First-principles data

ZnS (#186), WZ, [2-1-10] tension, other σ<sub>ij</sub> = 0
functional: r2SCAN meta-GGA
lateral strain ε<sub>lat</sub> parallel to [0001] at 30% axial extension: -7.2 %
lateral strain ε<sub>lat</sub> parallel to [0001] at 32.5% axial extension: -7.3 %

glassy Ta<sub>2</sub>O<sub>5</sub>, reaction Ta-O + H2S → Ta-SH + H-O of one molecule with one Ta-O bond, local geometry of one site selected for a low transition state: Ta–O 1.84 Å, Ta–O–Ta 141°, 6 O nearest neighbours at the attacked Ta, 2 Ta at the leaving O
functional: r2SCAN on r2SCAN+rVV10 geometries
remark: barely checked against measurements; a learned potential made the glass; other bonds change too; probably about 0.2 eV too low, to judge by coupled cluster on molecules; the search is unsure in glasses with a metal; includes the molecule's move from another atom, where it may react more easily; the attacked bond doesn't fully break; a higher saddle may lie on the way
activation energy relative to the molecule's lowest-energy state next to the bond: 0.76 eV

Si<sub>42</sub>C<sub>10</sub>O<sub>64</sub> model of amorphous silicon oxycarbide containing 9 at.% carbon and no hydrogen, reaction Si-O + CH3OH → Si-OCH3 + H-O of one molecule with one Si-O bond, at a typical Si–O–Si linkage of 131°, breaking bond 1.67 Å, target Si bonded to 3 O and 1 C, leaving O to 2 Si
functional: rev-vdW-DF2 on r2SCAN+rVV10 geometries
remark: barely checked against measurements; the glass is a bond-switching model; other bonds change too; probably about 0.2 eV too low, to judge by coupled cluster on molecules; includes the molecule's move from another atom, where it may react more easily
activation energy relative to the molecule's lowest-energy state next to the bond: 2.59 eV

interfacial Co in a coherent heterostructure of Cu(111) and two h-BN layers, Γ = 1/0.66 atoms/nm², 1:1 interface supercell, twisted by 0°, BN lattice strained 0.7% and 0.7%
functional: r2SCAN+rVV10
remark: the same calculation in r2SCAN missed its lab check; an idealized interface, with no sites tried inside the BN
change in Griffith work of interfacial separation per solute atom (Rice-Wang, negative if embrittling), solute on the copper fracture surface: 0.01 eV
Δ(2γ_int), solute on the Cu fracture surface: 0.00 J m-2

Si<sub>2</sub>H<sub>6</sub>* dissociation to 2 SiH<sub>3</sub>* on the Si-terminated (112) surface of tetragonal WSi<sub>2</sub> with 12.9 O adatoms per nm², surface cell area 1.24 nm²
functional: rev-vdW-DF2
remark: this method missed its lab check on clean surfaces' barriers; the surface itself rearranges; may include a further rebuilding of the surface; only an estimate, as no saddle converged
forward barrier E<sub>a</sub>,fwd, referenced to the adsorbed reactant: 3.05 eV
reverse reaction barrier with respect to separately adsorbed products: 2.97 eV
apparent activation energy relative to the gas-phase reactant: 2.44 eV

amorphous HfO<sub>2</sub> with 2 F substituted for each O at 7.5 per nm², from the bare surface, recoil ejection of HfF from the surface, HfF kicked as a whole normal to and out of the surface, 1 Hf-O and 5 Hf-F bonds to the surface, Hf lying 2.21 Å below the top atom, 1.19 nm² lateral cell, 0 K
functional: r2SCAN meta-GGA
remark: not checked against measurements; a learned potential made the glass
single-point removal energy of neutral HfF with no geometry optimization: 21.86 eV

reaction Si2Cl6* → 2 SiCl3* on Co/Si-terminated CoSi(100) precovered with 0.6 iPr-dad per nm², 1.56 nm² cell, iPr-dad: 1,4-diisopropyl-1,4-diazabutadiene
functional: harmonic transition-state theory on optB88-vdW//rev-vdW-DF2
remark: the same calculation in rev-vdW-DF2 missed its lab check on clean surfaces' barriers; the saddle is mainly another motion than the bond's breaking; may be too fast, as any rise to the separated fragments isn't counted; further bonds break past the saddle
log10 of the unblocked reaction probability per gas-surface encounter at 300 °C (no blocking by the layer): 0.0

amorphous gallium zinc oxide with an atomic Ga:Zn ratio of 1:5, O atom (bonded to 4 Zn; 3.90 Å from the defect) at interstitial H (charge -1; as H on metal; nearest metals Zn at 1.6 Å, Zn at 1.7 Å, Zn at 3.1 Å, Zn at 3.5 Å and Ga at 3.5 Å)
functional: HSE06 on r2SCAN geometries
remark: such values missed their lab check; a learned potential made the glass; usually not the lowest form at this charge; includes a lasting rearrangement of the glass
NQCC C_Q for ¹⁷O: -2.08 MHz

extra F atom at an interstitial site near the amorphous HfO<sub>2</sub>/amorphous InGaZn<sub>4</sub>O<sub>7</sub> interface, 0.0 Å into the amorphous InGaZn4O7 from interface 1, bonded to 2 Hf + 1 Zn at charge -1
functional: r2SCAN meta-GGA
remark: one site in one model; shallow levels aren't counted; includes a wider rearrangement of the stack
thermodynamically stable charge state for all Fermi levels in the gap of amorphous InGaZn<sub>4</sub>O<sub>7</sub>: -1 e

zinc-blende SiGe (#216), Fe<sub>Si</sub>, an ordered alloy, charge -1, spin 5/2, about Td symmetry, nucleus: Ge with 3 Si at 2.39 Å and 1 Fe at 2.43 Å, 2.43 Å from the atom with the most spin, mean of 4 alike
functional: HSE06 hybrid DFT
remark: the ground state is unsure; the isotropic part lacks core polarization
a<sub>iso</sub>(⁷³Ge): -6.04 MHz
⁷³Ge axial hyperfine parameter b (defined by A∥ = a + 2b): -0.87 MHz

wurtzite BeO (P63mc), Fe on Be's site
functional: r2SCAN with HSE06 band edges
remark: less sure for a partly filled d or f shell; the host's gap may be too narrow; this method missed its lab check
trap level E<sub>t</sub> − E<sub>v</sub> (+1/0): 3.79 eV
trap depth E<sub>c</sub> − E<sub>t</sub> (+1/0): 5.77 eV
trap level E<sub>t</sub> − E<sub>v</sub> (0/−1): 6.59 eV
trap depth E<sub>c</sub> − E<sub>t</sub> (0/−1): 2.98 eV
trap level E<sub>t</sub> − E<sub>v</sub> (−1/−2): 8.71 eV
trap depth E<sub>c</sub> − E<sub>t</sub> (−1/−2): 0.86 eV

amorphous gallium zinc oxide with an atomic Ga:Zn ratio of 1:2, Ga atom (bonded to 4 O; 3.35 Å from the defect) at an O vacancy holding one H (charge -1; as H on metal; the missing O was bonded to 1 Ga and 3 Zn; nearest metals Ga at 1.7 Å, Zn at 1.9 Å, Zn at 2.1 Å, Zn at 2.3 Å and Ga at 3.5 Å)
functional: LAK on r2SCAN geometries
remark: such values missed their lab check; a learned potential made the glass; metals trap two of the electrons, and in HSE06 such forms are almost never as stable as charge +1
nuclear quadrupole coupling constant C_Q of ⁷¹Ga: 11.1 MHz

Ba<sub>4</sub>Hf<sub>3</sub>O<sub>10</sub> (Ruddlesden-Popper), (001) layer, 0% equibiaxial strain, I4/mmm monodomain, Ruddlesden-Popper aristotype axes a ≤ b, constant-strain conditions at 0 K
functional: r2SCAN+rVV10 with PBEsol's Born charges and ε∞
remark: not checked against measurements
out-of-plane differential permittivity averaged over fields from −1 to +1 MV/cm: 23.1
field-induced polarization perpendicular to the film at 1 MV/cm: 1.96 μC/cm²
out-of-plane energy storage density at 1 MV/cm: 0.98 J/cm³

tetragonal (P42/nmc) HfO2 with Sc on 6.25% of the cation sites and W on 3.12% of the cation sites, stress-free, one quasi-random Hf29Sc2WO64 cell
functional: DFT (PBEsol)
remark: the same calculation in r2SCAN+rVV10 missed its lab check
energy difference from the polar Pca2_1 phase, E − E(Pca2_1): 64.3 meV per formula unit

glassy LaAlO<sub>3</sub>, reaction La-O + CH3OH → La-OCH3 + H-O of one molecule with one La-O bond, one typical reaction site, bond length 2.33 Å, first shell of the attacked La: 7 O, of the leaving O: 1 Al and 2 La at 98° and 131° to the bond
functional: rev-vdW-DF2 on r2SCAN+rVV10 geometries
remark: not checked against measurements; a learned potential made the glass; other bonds change too; the search is unsure in glasses with a metal; includes a lasting rearrangement of the glass
initial-state energy (molecule next to the bond) referenced to the free gas and the bare glass: 1.01 eV

freestanding (110)-oriented monoclinic Hf<sub>0.5</sub>Zr<sub>0.5</sub>O<sub>2</sub> (P21/c) thin film with a thickness of 8 cation layers, alternating Hf and Zr planes, 1 O per surface per 38 Å² cell replaced by 2 Cl each
functional: r2SCAN+rVV10
remark: not checked against measurements
mean bond length of Cl bound to 1 cation (at the face with the lower vacuum level): 2.36 Å
mean Bader charge of Cl bound to 1 cation (at the face with the lower vacuum level): -0.65 e
mean bond length of chlorine with 2 cation neighbours on the face of lower vacuum level E<sub>vac</sub>: 2.62 Å
mean Bader (AIM) charge per Cl atom bonded to 2 cations at the face whose vacuum level lies lower: -0.69 e
mean bond length of oxygen with 3 cation neighbours on the face of lower vacuum level E<sub>vac</sub>: 2.09 Å
mean Bader (AIM) charge per O atom bonded to 3 cations at the face whose vacuum level lies lower: -1.29 e

zinc-blende InP (F-43m), interstitial Au, in the lowest form on its migration path
functional: HSE06 hybrid DFT
remark: a rival form or path lies close; the same calculation in r2SCAN missed its lab check
V<sub>rel</sub> (q = +1, E<sub>F</sub> = VBM): 19.1 Å3
defect relaxation volume in charge state +1 at E<sub>F</sub> = E<sub>CBM</sub>: 33.2 Å3

β-Si3N4(0001) with 6.0 F and 6.0 NH per nm², C atom (bonded to 3 H and C; 2.6 Å above the adsorbate-free surface's top heavy atom; one of 2 alike) of intact adsorbed AlEt3, coverage 0.67 per nm²
functional: r2SCAN ΔSCF on r2SCAN+rVV10 geometries
remark: its lab check passed, but had no case like this; at best metastable, as a reacted form is lower
C 1s core ionization energy (relative to the vacuum level of the surface with no adsorbate, calibrated using one experimental peak): 289.18 eV

TiSi<sub>2</sub> (#63), vacancy-mediated migration of rhenium, Ti-site substitution plus Ti vacancy, a < c < b cell convention
functional: RPBE on r2SCAN geometries
remark: the same calculation in r2SCAN missed its lab check; an upper bound
diffusion activation energy at constant vacancy concentration: 4.12 eV

diamond cubic Si (Fd-3m), Bi on Si's site next to interstitial Ni, net spin 0 μB at charge +1 and 1 μB at charge 0
functional: HISS + one-dimensional multiphonon theory with HSE06 coupling
remark: the pair isn't bound at some charges; depends on the cell's size; other routes probably dominate; such values missed their lab check badly, and real capture can be far faster
direct MPE electron capture cross section at 300 K (initial charge +1): 2e-14 cm²

vacant O site near the boundary between non-crystalline Y<sub>2</sub>O<sub>3</sub> and non-crystalline SiO<sub>2</sub>, 0.7 Å into the amorphous Y2O3 from interface 1, total charge 0, reaction: the O vacancy + H2 → 2 H on its cations
functional: HISS
remark: one path at one site in one model; the H2 is bound to the site; not checked against measurements
initial-state energy on the reaction path, measured from the bare neutral site and isolated H<sub>2</sub>: 0.89 eV
energy at the top of the minimum-energy path relative to the unreacted neutral site and isolated H<sub>2</sub>: 0.99 eV
energy change from the isolated neutral site and gaseous H<sub>2</sub> to the final state: -0.51 eV

Cu<sub>2</sub>O (#224), Re<sub>Cu</sub>
functional: HSE06 hybrid DFT
ZPL (h⁺ capture at q = 0): 1.23 eV
lattice reorganization energy λ (h⁺ capture, initial q = 0): 0.08 eV
luminescence band maximum for radiative capture of a hole by the defect with charge 0: 1.15 eV
full width at half maximum of the emission band at 300 K for hole capture at charge 0: 0.15 eV

ZnF<sub>2</sub>(110) + 1 ZnF<sub>2</sub> unit, ligand transfer F* + Sn(acac)2 → acac* + SnF(acac), which hands acac to the added Zn atom (originally bonded to 5 F), 1.65 nm² surface cell
functional: ωB97M-V//r2SCAN+rVV10
remark: not checked against measurements
ΔE<sub>r</sub> from isolated reactants to desorbed products: -1.12 eV
final-state energy before desorption, relative to the separated reactants: -1.53 eV
ΔE<sub>des</sub> of the gaseous product: 0.41 eV

Si<sub>3</sub>N<sub>4</sub>/Al<sub>0.25</sub>Ga<sub>0.75</sub>N stack with interfaces on the polar Al<sub>0.25</sub>Ga<sub>0.75</sub>N faces, Si atom (bonded to 4 N at 1.68 to 1.85 Å; 2.4 Å from the defect's centre; 1.6 Å into the amorphous Si3N4 from the interface at the N face (000-1) of Al0.25Ga0.75N) at an N vacancy (charge +3; 0.8 Å into the Al0.25Ga0.75N from the interface at the N face (000-1) of Al0.25Ga0.75N) in a stack
functional: HSE06 hybrid DFT
remark: one small model of the interface
IAO partial charge on Si in the ground state: 1.47 e